{"formula": "Ti2CN", "sg": "R-3m", "case": "(10-10) surface, 4.3 Å film", "xc": "GGA-PBEsol", "average DOS within approximately ±0.2 eV of the Fermi level [states/eV per atom]": 0.769}
{"formula": "MoRu(11-20)", "sg": "P-6m2", "case": "d_slab = 6.8 Å", "xc": "GGA-PBE", "average DOS within approximately ±0.2 eV of the Fermi level [states/eV per atom]": 1.142}
{"formula": "TiAu₂", "case": "slab model of the (001) surface, approximately 13 Å thick, with Ag on the outermost Au sites", "xc": "LDA (VWN)", "average DOS within approximately ±0.2 eV of the Fermi level [states/eV per atom]": 1.294, "highest spin moment of any atom [μ_B]": 0.000}
{"formula": "ZrSb", "case": "(001) film, about 8 Å thick", "xc": "GGA-PBE", "average DOS within approximately ±0.2 eV of the Fermi level [states/eV per atom]": 0.553}
{"formula": "Fe₂Co₅(100)", "sg": "C2/m", "case": "d_slab = 7.9 Å", "xc": "GGA-PBE", "average DOS within approximately ±0.2 eV of the Fermi level [states/eV per atom]": 1.194, "spin polarisation near the Fermi level [%]": -72.71, "highest spin moment of any atom [μ_B]": 2.921}
{"formula": "PtCuGaAs(11-20)", "sg": "P3m1", "case": "d_slab = 5.7 Å", "xc": "GGA-PBE", "average DOS within approximately ±0.2 eV of the Fermi level [states/eV per atom]": 0.315}
{"formula": "MoPt2-type VPt₂", "xc": "r²SCAN", "average DOS within approximately ±0.2 eV of the Fermi level [states/eV per atom]": 0.668, "mean Fermi velocity ⟨vF⟩ [10⁵ m/s]": 4.803}
{"formula": "LaPtGe", "sg": "I4₁md", "xc": "GGA-PBE", "average DOS within approximately ±0.2 eV of the Fermi level [states/eV per atom]": 0.629}
{"formula": "BaAg₂As₂(100)", "sg": "I4/mmm", "case": "d_slab = 4.5 Å", "xc": "GGA-PBEsol", "remark": "doubtful", "average DOS within approximately ±0.2 eV of the Fermi level [states/eV per atom]": 0.254}
{"formula": "AuAg3", "case": "(0001) film, about 9 Å thick, with Pt for the outermost Ag", "xc": "WC", "remark": "doubtful", "average DOS within approximately ±0.2 eV of the Fermi level [states/eV per atom]": 0.416}
{"formula": "ZrB₂", "case": "slab model of the (11-20) surface, approximately 9 Å thick, with Nb on the outermost Zr sites", "xc": "DFT-LDA", "average DOS within approximately ±0.2 eV of the Fermi level [states/eV per atom]": 0.308}
{"formula": "Ru₂CuAl", "sg": "Pmn2₁", "xc": "GGA-PBE", "average DOS within approximately ±0.2 eV of the Fermi level [states/eV per atom]": 0.922}